Calculated properties

| formula | space group | case | method | remark | result |
|---|---|---|---|---|---|
| Ca2VO3(AsO4) | Cm | electrons | r2SCAN with spin–orbit coupling | The electrons are so heavy that they may hop rather than move in bands, which the calculation assumes | thermopower at 900 K for a doping level of 1e+18 cm⁻³ -866 uV/K; thermopower at 900 K for a doping level of 1e+19 cm⁻³ -667 uV/K; thermopower at 900 K for a doping level of 1e+20 cm⁻³ -469 uV/K; thermopower at 900 K for a doping level of 1e+21 cm⁻³ -268 uV/K |
| ordered PbZr<sub>0.25</sub>Ti<sub>0.75</sub>O<sub>3</sub> | #107 | negative charge carriers (e⁻) | HSE06 with spin–orbit coupling | - | thermopower at 900 K for a doping level of 1e+18 cm⁻³ -718 uV/K; thermopower at 900 K for a doping level of 1e+19 cm⁻³ -519 uV/K; thermopower at 900 K for a doping level of 1e+20 cm⁻³ -322 uV/K; thermopower at 900 K for a doping level of 1e+21 cm⁻³ -129 uV/K |
| orthorhombic Bi2Se3 | Pnma | holes | r2SCAN with spin–orbit coupling | The undoped crystal's own electrons and holes change the coefficient by 10 μV/K or more up to 10¹⁸ per cm³ at 600 K and up to 10¹⁹ at 900 K, and the second set's often at heavier doping and lower temperature too. Those values, of which some even have their sign reversed, hang on the gap, and on giving electrons and holes the same relaxation time. r2SCAN usually makes a gap too narrow. HSE06 gives these bands a gap of 0.99 eV | thermopower at 900 K for a doping level of 1e+18 cm⁻³ -70 uV/K; thermopower at 900 K for a doping level of 1e+19 cm⁻³ 429 uV/K; thermopower at 900 K for a doping level of 1e+20 cm⁻³ 340 uV/K; thermopower at 900 K for a doping level of 1e+21 cm⁻³ 156 uV/K |
| ordered Mg<sub>0.2</sub>Hg<sub>0.4</sub>Cd<sub>0.4</sub>Te | #119 | negative charge carriers (e⁻) | r2SCAN with spin–orbit coupling | The undoped crystal's own electrons and holes change the coefficient by 10 μV/K or more up to 10¹⁸ per cm³ at 900 K, and the second set's often at heavier doping and lower temperature too. Those values hang on the gap, and on giving electrons and holes the same relaxation time. r2SCAN usually makes a gap too narrow. HSE06 gives these bands a gap of 0.77 eV | thermopower at 900 K for a doping level of 1e+18 cm⁻³ -240 uV/K; thermopower at 900 K for a doping level of 1e+19 cm⁻³ -152 uV/K; thermopower at 900 K for a doping level of 1e+20 cm⁻³ -57 uV/K |